Calculated properties

B2 MgAg in Pm-3m, no. 221, [110] axis strained uniaxially by -1.5% / PBE / lowest ω<sub>opt</sub>(Γ) (< 0 if imaginary): 191.6 1/cm